Computed values

1. hexagonal GaN, Zn_Ga-Zn_Ga complex, charge -1, spin 1/2, about Cs symmetry, nucleus: Ga with 4 N at 1.92 to 1.96 Å, 3.69 Å from the atom with the most spin, mean of 2 alike: HSE06 e²qQ/h for ⁶⁹Ga -8.87 MHz, EFG asymmetry parameter η 0.20, ∫(ρ↑ − ρ↓) dV over the atom's Voronoi cell -0.002 electrons, net s-electron spin within the atom's projector augmented-wave sphere -0.001 electrons, site-projected net spin of p character (PAW sphere) -0.002 electrons, d-projected spin magnetization within the atom's PAW sphere 0.001 electrons